Calculated properties

At the DFT-r2SCAN level, one additional O atom incorporated in an amorphous Ru46W28N26 matrix (averaged over structural models, ZPE neglected) (remark: not checked against measurements; a site's energy may be too low, if the glass itself settled; a most stable site has a host atom moved to another place, and a lower one may have been missed; the glass itself settled at a site, which makes this unsure; a learned potential made the glass) shows an absorption energy per atom at the most stable site relative to triplet-state O2 gas of -2.34 eV.